Simulation summary

With LDA on r2SCAN+rVV10 geometries, we obtain for a freestanding HfO2 membrane with (001) faces and 6 cation layers, derived from the antipolar orthorhombic Pbca polymorph (10.0 × 5.2 × 5.0 Å cell setting, +3% equibiaxial strain, adsorbate-free) (remark: not checked against measurements) an E_surf (mean of both faces, relative to the equally strained crystal) of 1.9 J/m2, an energy above the unstrained bulk P21/c phase of 711.8 meV per cation, an energy of the corresponding bulk at the same strain with respect to unstrained monoclinic (P21/c) bulk of 159.5 meV per cation and an absolute electrostatic potential energy difference between the vacuum regions on either side of the slab of 0.00 eV.

With one-shot HSE06 on r2SCAN+rVV10 orbitals and geometries, we obtain for a polar o-phase (Pca21) Hf0.5Zr0.5O2 (001) film with 8 layers of metal ions and vacuum on both sides (P along c, Hf and Zr ordered on alternate planes, F⁻ adsorption on the positive side and F-for-O substitution on the negative side, 1 of each per 26 Å²) (remark: not checked against measurements) an E_surf (mean of both faces, relative to the crystal and free HF and H2O at 0 K) of 1.0 J/m2, a formation energy relative to bulk monoclinic P21/c and gas-phase HF and H2O at 0 K of 274.0 meV per cation and a bulk energy of the parent phase with respect to monoclinic P21/c bulk of 66.7 meV per cation.

Calculations on a T-phase (P42/nmc) ZrO2 (110) film with 8 layers of metal ions and vacuum on both sides (hkl in the 3.6 × 3.6 × 5.2 Å cell setting, O → 2 F substitution at a coverage of 2 per 26 Å² on each surface) with PBEsol on r2SCAN+rVV10 geometries (remark: not checked against measurements; it may have no barrier to the lower form; only metastable) yield an E_surf (mean of both faces, relative to the crystal and free HF and H2O at 0 K) of -1.2 J/m2, a formation energy relative to bulk monoclinic P21/c and gas-phase HF and H2O at 0 K of -178.5 meV per cation, a total-energy change per oxygen atom of the bare film replaced by 2 F, with uptake of HF and release of H2O (exothermic if negative) of -2.465 eV and an absolute electrostatic potential energy difference between the vacuum regions on either side of the slab of 0.01 eV.